Computed values

Calculations on orthorhombic Cu₂ZnSnS₂Te₂ (No. 42) (at 8 GPa) with DFT-HSE06 yield a calculated lowest direct bandgap of 0.661 eV. With r2SCANh, we obtain for tetragonal Li₂MgGeTe₄ (No. 82) (-1% biaxial strain in the (001) plane) a calculated lowest direct bandgap of 2.171 eV. Calculations on rhombohedral TiS₂ (No. 166) (on the lattice of HfS2) with HSE06+D3(BJ) yield a calculated lowest direct bandgap of 1.298 eV. With DFT-HSE06, we obtain for hexagonal KLiTe (No. 187) a calculated lowest direct bandgap of 3.073 eV. Calculations on rhombohedral CsLaIn₂I₆ (No. 146) (+1.6% biaxial strain in the (0001) plane) with DFT-HSE06 yield a calculated lowest direct bandgap of 3.256 eV. With M06-SX, we obtain for orthorhombic CdAs₂ (No. 33) a calculated lowest direct bandgap of 1.750 eV. With DFT-HSE06, we obtain for BeZnTe2 (P-4m2) a calculated lowest direct bandgap of 2.837 eV. With DFT-HSE06, we obtain for hexagonal KH (No. 194) a calculated lowest direct bandgap of 4.421 eV. With WC, we obtain for Hf2N2Se (Immm) a calculated lowest direct bandgap of 1.824 eV. With DFT-HSE06, we obtain for monoclinic TlCdFBr₂ (No. 11) (+1% biaxial strain in the (001) plane) a calculated lowest direct bandgap of 4.243 eV. With LC-ωPBE, we obtain for RbKS5 (Cm) (on the lattice of RbKSe5) a calculated lowest direct bandgap of 7.352 eV. Calculations on NaCl-type CaTe with DFT (LDA) yield a calculated lowest direct bandgap of 2.567 eV.